Computed values

r2SCAN+rVV10 run on bare Pnma-NiSi(010) (shortest cell edge along b), surface Ni atom (bonded to 4 Si, and to I of the adsorbate; level with the adsorbate-free surface's top heavy atom; one of 4 alike) beside reacted SiI4 (split into I2Si (on Ni and Si) and 2 × I (on Ni and Si)), surface coverage 0.89 nm⁻² (remark: the thin slab distorts; the surface is metastable, as it has a lower form; other products may be lower) finished: shortest bond length Ni-Si = 2.25 Å, longest bond length Ni-Si = 2.29 Å, bond length Ni-I (to the adsorbate) = 2.81 Å